According to PBEsol, Mn3PtRh2 (P-3m1, No. 164) has a transverse speed of sound in a polycrystal of 2.802 km/s and an elastic Debye temperature of 389.0 K. At the PBEsol level, Ti6IrCo (I4/mmm) shows a transverse speed of sound in a polycrystal of 2.977 km/s and an elastic Debye temperature of 401.7 K. At the SevenNet-l3i5 (machine-learned potential) level, TiCr3CuTe8 (R3m) shows a transverse speed of sound in a polycrystal of 1.409 km/s and an elastic Debye temperature of 158.3 K. According to EAM (force field), Co2Cu2Ni3 (Cm, No. 8) has a transverse speed of sound in a polycrystal of 2.866 km/s and an elastic Debye temperature of 425.9 K. At the Stillinger-Weber (force field) level, Cd2Hg3SeTe4 (C2, No. 5) shows a transverse speed of sound in a polycrystal of 1.562 km/s and an elastic Debye temperature of 163.2 K. At the MACE-MPA-0 (machine-learned potential) level, Cs2KCr3Te6 (C2/m) shows a transverse speed of sound in a polycrystal of 1.963 km/s and an elastic Debye temperature of 203.1 K. According to PET-OMAD-S (machine-learned potential), AuBa3Cu2Mg3 (P-6, No. 174) has a transverse speed of sound in a polycrystal of 1.251 km/s and an elastic Debye temperature of 139.0 K. According to MACE-MPA-0 (machine-learned potential), As2Bi2La6PSb (C2/m, No. 12) has a transverse speed of sound in a polycrystal of 2.257 km/s and an elastic Debye temperature of 233.3 K. According to PET-OMat-S (machine-learned potential), Co2CuIn6Ni6 (R-3, No. 148) has a transverse speed of sound in a polycrystal of 1.942 km/s and an elastic Debye temperature of 257.8 K. At the r2SCAN level, AgAuK2Te4Zr (C222, No. 21) shows a transverse speed of sound in a polycrystal of 1.232 km/s and an elastic Debye temperature of 127.6 K. At the SevenNet-l3i5 (machine-learned potential) level, WNi5PtCu5 (Cm) shows a transverse speed of sound in a polycrystal of 2.258 km/s and an elastic Debye temperature of 329.6 K. At the PBEsol level, LaSn2Y (Pm, No. 6) shows a transverse speed of sound in a polycrystal of 2.246 km/s and an elastic Debye temperature of 243.0 K. According to EAM (force field), Ni5PdPt2 (Cmmm, No. 65) has a transverse speed of sound in a polycrystal of 2.042 km/s and an elastic Debye temperature of 298.4 K. According to PET-MAD-S 1.6 (machine-learned potential), Ba4F4Na4S3Se (I4mm, No. 107) has a transverse speed of sound in a polycrystal of 2.374 km/s and an elastic Debye temperature of 276.3 K. At the r2SCAN level, La4Ir4ZnPd3 (P2/m) shows a transverse speed of sound in a polycrystal of 1.810 km/s and an elastic Debye temperature of 226.6 K. At the PET-OMat-S (machine-learned potential) level, AgBrCl5CsRu (P1, No. 1) shows a transverse speed of sound in a polycrystal of 0.985 km/s and an elastic Debye temperature of 101.5 K. According to MACE-MPA-0 (machine-learned potential), NiPdRh4Zn6 (I4/mmm, No. 139) has a transverse speed of sound in a polycrystal of 2.524 km/s and an elastic Debye temperature of 351.6 K. At the r2SCAN level, Fe5Pd2Pt3 (P4/mmm, No. 123) shows a transverse speed of sound in a polycrystal of 2.583 km/s and an elastic Debye temperature of 358.3 K. According to rigid-ion Morse (force field), Ca4MgO6Sr (C2/m, No. 12) has a transverse speed of sound in a polycrystal of 4.050 km/s and an elastic Debye temperature of 563.3 K. At the r2SCAN level, Co3Mn4Ni (Fmm2, No. 42) shows a transverse speed of sound in a polycrystal of 4.108 km/s and an elastic Debye temperature of 629.6 K. According to HSE06, H2Na6SeTe (Fm-3m, No. 225) has a transverse speed of sound in a polycrystal of 2.662 km/s and an elastic Debye temperature of 324.2 K. According to PET-OMat-S (machine-learned potential), Cu4GeNi2O10Si (Cm, No. 8) has a transverse speed of sound in a polycrystal of 2.938 km/s and an elastic Debye temperature of 429.9 K. According to PET-OMAD-S (machine-learned potential), Ag3Pt5Rh (Fmm2, No. 42) has a transverse speed of sound in a polycrystal of 1.914 km/s and an elastic Debye temperature of 258.5 K. At the vdW-DF2 level, AsBr2SbSr4 (I-4m2, No. 119) shows a transverse speed of sound in a polycrystal of 2.075 km/s and an elastic Debye temperature of 206.8 K. According to PBEsol, Tl2HSBr (P21/m) has a transverse speed of sound in a polycrystal of 0.920 km/s and an elastic Debye temperature of 105.0 K. According to SevenNet-0 (machine-learned potential), LuScAg4O8 (I-4) has a transverse speed of sound in a polycrystal of 2.353 km/s and an elastic Debye temperature of 344.2 K. According to MACE-MPA-0 (machine-learned potential), Hf2O8SnZr (P-42m, No. 111) has a transverse speed of sound in a polycrystal of 2.227 km/s and an elastic Debye temperature of 333.7 K. At the PET-OMat-S (machine-learned potential) level, Al2Ba3GaIr3Sr3 (Cm, No. 8) shows a transverse speed of sound in a polycrystal of 1.235 km/s and an elastic Debye temperature of 126.3 K. At the MACE-MPA-0 (machine-learned potential) level, Co2GaOs2 (Cm, No. 8) shows a transverse speed of sound in a polycrystal of 2.382 km/s and an elastic Debye temperature of 339.8 K. At the MACE-MPA-0 (machine-learned potential) level, CaGeO4Sr (Cmcm, No. 63) shows a transverse speed of sound in a polycrystal of 3.920 km/s and an elastic Debye temperature of 554.3 K. According to r2SCAN, Ca4Ir4RuAu3 (P2/m) has a transverse speed of sound in a polycrystal of 2.109 km/s and an elastic Debye temperature of 264.5 K. According to PBEsol, Sc5CoAg4 (P4/mmm) has a transverse speed of sound in a polycrystal of 2.294 km/s and an elastic Debye temperature of 290.7 K.